First-principles data

## the gas-phase reaction Mo(NtBu)2F2 → Mo(NtBu)2F + F
PBE0-D3(BJ) results
Mo-F bond distance to the departing ligand in the reactant complex: 1.873 Å
total Mayer-Wiberg bond order to the leaving ligand: 0.65
relaxed bond force constant k_relaxed for the bond that dissociates: 393 N/m
sum of Bader atomic charges over the leaving ligand in the reactant: -0.67 e
De (frozen fragment geometries): 552 kJ/mol